DFT results

formula & space group & functional & formation energy [eV per atom] \\
\hline
magnesium nickel manganese oxide (MgNiMnO4) & Pmma & r²SCAN+U & -2.05 \\
Sr2MnOS3 & P1 & DFT-r2SCAN & -2.02 \\